Simulation summary

- surface reaction CH₃CH(CH₃)OH* → CH₃CH(CH₃)O* + H* over Ru(0001) in the presence of 2.5 adsorbed acac groups per nm², 1.59 nm² cell, acac: acetylacetonate: harmonic transition-state theory on RPBE//rev-vdW-DF2 (remark: the barrier may be too high, as the path starts above the reactants' lowest state; any barrier to entering the layer is left out; may be too fast, as any rise to the separated fragments isn't counted) log10 γ (reaction probability per gas-phase collision with the surface, no blocking by the layer, 300 °C) -14.3
- solid Cu3(C9H24N3Si2)2(hmds) (C9H24N3Si2 has SMILES CN(C)C(=N[Si](C)(C)C)[N-][Si](C)(C)C), molecular crystal, space group C2/c, 2 formula units per primitive cell: PBE0-D4//rev-vdW-DF2 (remark: the same calculation in rev-vdW-DF2 missed its lab check on differences between like compounds) ΔE_sub (static, no vibrations) 148.5 kJ mol⁻¹, latent heat of sublimation at 298 K 146.5 kJ mol⁻¹, D4 dispersion correction to the static sublimation energy 180.8 kJ mol⁻¹
- AlSc [Pm3̄m], Zr_{Sc}: DFT-r2SCAN (remark: not checked against measurements) Zr impurity formation energy, referenced to bulk Zr and bulk Sc 0.25 eV
- OH/H-terminated Si₀.₅Ge₀.₅(100) (OH on Si and H on Ge of each dimer, alternating sides along the row), surface Si atom (bonded to Si and 2 Ge, and to O of the adsorbate; 1.5 Å below the adsorbate-free surface's top heavy atom) beside reacted AlMe2(OiPr) (turned into C5H14AlO2 (with OH from the slab, on Si)), 0.82 nm⁻² coverage: HSE06 ΔSCF on r²SCAN+rVV10 geometries (remark: its lab check passed, but had no case like this; one random arrangement of the alloy; other products may be lower) Si 2p3/2 core-level binding energy (CLBE, from the surface's pre-adsorption vacuum level, aligned to one measured peak) 104.93 eV, ΔBE(Si 2p3/2) vs. the substrate peak 1.19 eV
- a-InGaO (In:Ga = 3:1), In atom (bonded to 5 O; to 6 O without the defect; 2.26 Å from the defect) at an O vacancy (charge 0; the missing O was bonded to 3 In; nearest metals In at 1.6 Å, In at 1.8 Å, In at 2.3 Å, Ga at 3.6 Å and In at 3.8 Å): DFT-r2SCAN (remark: such values missed their lab check, which had only other elements; a learned potential made the glass) nuclear quadrupole interaction constant C_Q(¹¹⁵In) 200 MHz, quadrupolar asymmetry parameter η_Q 0.58
- wz-AlN:Zn,Zr with 16.7% Zn and 16.7% Zr as percentages of all cation sites, (0001) film with ε_xx = ε_yy = +2% in the film plane, one Al₃₂Zn₈Zr₈N₄₈ SQS supercell, all dipoles reversed together via the layered hexagonal structure: DFT (LDA) (remark: the same calculation in r2SCAN+rVV10 missed its lab check; real films switch at far lower fields) intrinsic switching field from the maximum slope of the energy path, forward 17.7 MV/cm, intrinsic switching field from the maximum slope of the energy path, backward 17.2 MV/cm
- a-InGaO (In:Ga = 1:1), Ga atom (bonded to 4 O at 1.82 to 2.01 Å), pristine structure from quench run 7: DFT-r2SCAN (remark: such values missed their lab check; a learned potential made the glass) ⁷¹Ga quadrupolar coupling constant C_Q 23.9 MHz, quadrupolar asymmetry parameter η_Q 0.58
- amorphous In-Ga-Zn oxide (In:Ga:Zn = 2:3:1), O atom (bonded to 2 Ga and 1 Zn; 2.71 Å from the defect) at an O vacancy (charge +2; the missing O was bonded to 2 Ga and 1 Zn; nearest metals Ga at 2.0 Å, Zn at 2.1 Å, Zn at 2.7 Å, Ga at 3.2 Å and Ga at 3.2 Å): DFT-r2SCAN (remark: such values missed their lab check; a learned potential made the glass; includes a lasting rearrangement of the glass) ¹⁷O NMR quadrupolar coupling parameter C_Q 4.85 MHz, quadrupolar asymmetry parameter η_Q 0.54
- the reaction IrO(MeCp)* → Ir(MeCp)* + O* on Ir(100): rev-vdW-DF2 (remark: this method missed its lab check; an adsorbate's ring lies on the surface, and has nearly left its metal) activation barrier relative to the adsorbed reactant 0.62 eV
- AlN, Ti_{Al}-Ge_{Al}, charge -1, spin 1/2, about Cs symmetry, nucleus: Ti with 4 N at 1.88 to 2.20 Å and 1 Ge at 2.62 Å, part of the defect and with the most spin: DD-PBE0 on HSE06 geometries site spin magnetisation (Voronoi-cell integration) 0.843 electrons
- adsorbed SiH₃Cl → adsorbed SiH₂Cl + adsorbed H on Ni/Si-terminated NiSi(111) bearing 1.9 Me-amd ligands per nm², 1.54 nm² cell, Me-amd: N,N'-dimethylacetamidinate: optB88-vdW//rev-vdW-DF2 (remark: the same calculation in rev-vdW-DF2 missed its lab check on clean surfaces' barriers; the layer rearranges into a higher form than its reference, and a lower one may exist; the search may have missed a lower arrangement of the layer; the barrier may be too low, as DFT didn't follow the whole path; getting through the layer probably has a higher barrier; the clean surface's cell may differ in width; the clean surface's value is doubtful; it binds differently on the clean surface) ΔE_TS relative to the clean surface (gas-phase reference for both) -0.15 eV
- Al substitution for Ta at the (101̄1) TB in WC-type TaN, one impurity atom per 0.90 nm²: RPBE (remark: not checked against measurements) minimum segregation energy over all sites, relative to a substitutional site in bulk TaN (negative if bound) -0.88 eV